[r2SCAN] SiC (F-43m), Si on C's site at the C core of the 90° Shockley partial, Burgers vector 1/6⟨112⟩, line along ⟨110⟩, glide plane (111), core structure: glide set, with the double-period reconstruction, one defect per 12.3 Å of line (remark: not checked against measurements): bulk defect level (+1/0) above E_v = 0.12 eV
[r2SCAN] Si (silicon) (Fd-3m, No. 227), substitutional Co on the Si site at the 90° Shockley partial dislocation, Burgers vector 1/6⟨112⟩, line along ⟨110⟩, glide plane (111), core structure: glide set, with the double-period reconstruction, one defect per 15.4 Å of line (remark: not checked against measurements): ε(0/-1) − E_VBM,bulk at the core = 0.26 eV, bulk defect level (+1/0) above E_v = 0.19 eV, bulk defect level (0/-1) above E_v = 0.49 eV
[HSE06 on r2SCAN geometries] GaAs (gallium arsenide) (F-43m, No. 216), O substituting for As at the Ga-core vacancy-type Frank partial dislocation, Burgers vector 1/3⟨111⟩, line along ⟨110⟩, fault plane (111), lowest core structure found, one defect per 16.0 Å of line (remark: not checked against measurements; includes the potential of a charged line, which depends on the cell): ε(+1/-1) − E_VBM,bulk at the core = 0.69 eV